PBEsol predicts that Mn2Pd4MgBi in C2/m, #12 has a lattice constant a of 7.708 Å, a lattice parameter b of 4.454 Å, a unit cell dimension c of 7.907 Å, a volumetric mass density of 9.941 g/cm^3, a mean distance to the closest neighbouring atom of 2.657 Å and an average distance between Mg and its 8 nearest neighbours of 2.692 Å.
PBEsol gives an ultrathin sheet of InTaOBr4 in C2, #5 (1-layer) a m_h* (harmonic average over directions) of 0.448 m₀.
HLE16 predicts that a (11-20)-oriented surface of ordered In0.2Al0.8P0.8As0.2 in R3m, #160 (7.9 Å thick layer) has an EA of 4.66 eV.
WC gives Pt3Ti2NiAl9 in R3, #146 an electronic DOS in a window of about ±0.4 eV centered on the Fermi energy of 0.519 states/eV per atom.